HfW2TiO8 (space group Imm2), (100) facet, 10.1 Å thick layer by r²SCAN => work function 4.1 eV
CaLaNiCu (space group Amm2), (110) surface, 8.5 Å film by optPBE-vdW => work function 3.2 eV